First-principles data

Q: What does DD-PBE0 on HSE06 geometries give for the Mg_In–Zr_In center in c-In₂O₃ (charge +1, spin 1/2, on the In site with 6 O at a mean 2.18 Å and the In site with 6 O at a mean 2.19 Å, about C1 symmetry, nucleus: In with 6 O at 2.12 to 2.29 Å, 2.29 Å from the atom with the most spin)?
A: The quadrupole coupling eQVzz/h of ¹¹⁵In is 184 MHz and the net spin on the atom (in its Voronoi cell) is -0.005 electrons.